cobalt oxyhydroxide in P3m1, #156 | r2SCAN+rVV10 | magnetic moment: 0.0 μB/atom
KLi3Te2 in P4/nmm | r²SCAN | magnetic moment: 0.0 μB/atom
Cs<sub>7</sub>Fe<sub>2</sub>F<sub>11</sub> in I4/mmm, #139 | r2SCAN+U | magnetic moment: 0.0 μB/atom
FeB-type YPt in Pnma, #62 | GGA-PBEsol | magnetic moment: 0.0 μB/atom
K<sub>2</sub>MnPdF<sub>6</sub> in Fm-3m, #225 | r2SCAN+U | magnetic moment: 0.3 μB/atom
SrCuCoF<sub>7</sub> in C2/c, #15 | HSE | magnetic moment: 0.0 μB/atom
ordered Sr<sub>0.5</sub>Ca<sub>0.5</sub>Br<sub>2</sub> in P2/c, #13 | optB88-vdW | magnetic moment: 0.0 μB/atom
La<sub>5</sub>Ru<sub>2</sub>Pb in I4/mcm, #140 | GGA-PBE | magnetic moment: 0.0 μB/atom
Sc<sub>5</sub>Be<sub>3</sub>B<sub>12</sub> in P-6m2, #187 | GGA-PBE | magnetic moment: 0.0 μB/atom
YNiBN in P4/nmm, #129 | GGA-PBE | magnetic moment: 0.0 μB/atom
LiV<sub>2</sub>O<sub>4</sub> in P2/m, #10 | r2SCAN+U | magnetic moment: 0.4 μB/atom
LuZrNS in R3m | GGA-PBE | magnetic moment: 0.0 μB/atom
Na3(SO4)Br in R3m | GGA-PBE | magnetic moment: 0.0 μB/atom
OsSBr<sub>7</sub> in P1, #1 | r2SCAN+rVV10 | magnetic moment: 0.0 μB/atom
La2RhAs2 in P63/mmc | r²SCAN | magnetic moment: 0.0 μB/atom
Na<sub>2</sub>Sn<sub>3</sub> in P4<sub>1</sub>32, #213 | r²SCAN | magnetic moment: 0.0 μB/atom
ordered CsSr<sub>0.5</sub>Ca<sub>0.5</sub>Br<sub>3</sub> in Fm-3m, #225 | r2SCAN+rVV10 | magnetic moment: 0.0 μB/atom
AuIn<sub>2</sub> in C2/m, #12 | GGA-PBE | magnetic moment: 0.0 μB/atom
AgPaSe<sub>3</sub> in R-3, #148 | r2SCAN+D4 | magnetic moment: 0.0 μB/atom
Be(BF<sub>4</sub>)F in P6<sub>3</sub>mc, #186 | r²SCAN | magnetic moment: 0.0 μB/atom
Na<sub>10</sub>Hg<sub>2</sub>O<sub>7</sub> in C2, #5 | r²SCAN | magnetic moment: 0.0 μB/atom
PaBeGe in P6<sub>3</sub>/mmc, #194 | GGA-PBEsol | magnetic moment: 0.0 μB/atom
Fe<sub>2</sub>OCl<sub>4</sub> in C2/m, #12 | r2SCAN+rVV10 | magnetic moment: 0.0 μB/atom
Mg<sub>5</sub>B<sub>6</sub>O<sub>14</sub> in P-1, #2 | PBE0 | magnetic moment: 0.0 μB/atom